Relaxed structures from a DFT study of an ordered monolayer of the amine C10H6F17N (R-NH2 → RNH2*, R = 1H,1H,2H,2H-perfluorodecyl) on bare GaN(10-10)

They can include metastable forms, forms that only their symmetry keeps from distorting, and reference structures, such as a clean host or a free molecule. Many lattices were held, and may come from another functional. Learned potentials proposed many of the starting structures, and made any amorphous part.

A slab (10 C, 17 F, 24 Ga, 6 H and 25 N atoms), relaxed in rev-vdW-DF2 with the first 24 atoms held:
82
Lattice="8.3763 4.5474 0 -2.4687 4.5474 0 0 0 42" pbc="T T F"
N 0.464 2.475 1
N 3.256 3.991 1
N 6.048 5.507 1
Ga 1.319 0.9 1.248
Ga 4.111 2.416 1.248
Ga 6.903 3.932 1.248
Ga -1.228 2.262 1.797
Ga 1.564 3.777 1.797
Ga 4.356 5.293 1.797
N -2.155 3.97 1.881
N 0.637 5.486 1.881
N 3.429 7.002 1.881
N -0.935 1.723 3.729
N 1.857 3.239 3.729
N 4.649 4.754 3.729
Ga -0.011 0.02 3.779
Ga 2.781 1.536 3.779
Ga 5.573 3.052 3.779
Ga 0.163 3.03 4.622
Ga 2.955 4.546 4.622
N -0.769 4.747 4.649
Ga 5.747 6.062 4.622
N 2.023 6.263 4.649
N 4.815 7.778 4.649
Ga 1.397 0.763 6.511
N 0.463 2.476 6.49
N 3.244 3.987 6.496
N 6.055 5.512 6.499
Ga 1.724 6.823 6.525
Ga 4.51 8.333 6.525
Ga -1.223 2.289 7.416
Ga 1.536 3.794 7.416
N -2.158 4 7.434
Ga 4.339 5.315 7.38
N 0.614 5.511 7.436
N 3.415 7.028 7.45
Ga 2.824 1.542 9.319
N -0.913 1.716 9.299
N 1.835 3.218 9.295
N 4.654 4.719 9.283
Ga 5.88 9.075 9.312
Ga 3.127 7.563 9.407
Ga 5.672 6.184 9.936
Ga 2.869 4.671 9.957
N -0.759 4.742 10.166
N 2.01 6.263 10.223
N 4.831 7.787 10.222
Ga 0.156 3.023 10.297
H -0.923 5.128 11.113
N 0.484 2.415 12.053
H 7.727 5.205 12.073
F 5.276 4.899 12.366
H 6.13 7.295 12.436
C -0.422 1.513 12.74
H 0.885 3.108 12.688
C 6.601 6.671 13.218
F 3.489 6.539 13.399
H 0.078 1.078 13.624
C 5.648 5.55 13.554
F 3.545 3.67 14.051
H 6.752 7.306 14.102
F 6.284 4.607 14.335
F 1.337 5.123 14.263
C 4.323 5.924 14.288
C 3.582 4.706 14.945
F 4.63 6.799 15.297
C 2.102 4.992 15.39
F 1.506 2.693 15.588
F -0.774 4.45 15.667
F 4.299 4.329 16.042
F 2.066 6.16 16.094
C 1.475 3.868 16.293
F -0.973 1.96 16.466
C -0.006 4.119 16.75
C -0.676 2.874 17.434
F 2.224 3.736 17.422
F 5.525 8.448 17.442
F -0.014 5.162 17.629
C 6.379 7.74 18.212
F 0.187 2.307 18.325
F 5.792 6.572 18.555
F -1.733 3.891 19.336
